First-principles data

formula, space group, method, remark, formation energy [eV atom⁻¹]
La4Sc, "I4/m, no. 87", PET-MAD-S 1.6 (machine-learned potential), doubtful: it relaxed to a cell whose proportions differ from the given one's by over 8%, 0.04